First-principles data

| Crystal | Space group | System | Functional | Remark | Isotropic ²⁷Al hyperfine coupling a [MHz] | Axial ²⁷Al hyperfine coupling b (A∥ = a + 2b) [MHz] |
|---|---|---|---|---|---|---|
| wurtzite AlN | P63mc | Ru on Al's site, charge -2, spin 3/2, about C3v symmetry, nucleus: Al with 4 N at 1.87 to 1.91 Å, 5.26 Å from the atom with the most spin, mean of 6 alike | r2SCAN on HSE06 geometries | the isotropic part lacks core polarization | 1.89 | 0.22 |
| alpha-Al2O3 | R-3c | Sc on Al's site, charge +1, spin 1/2, about C1 symmetry, nucleus: Al with 5 O at 1.78 to 1.97 Å, 2.4 Å from the atom with the most spin | r2SCAN on HSE06 geometries | the isotropic part lacks core polarization | -9.84 | 0.59 |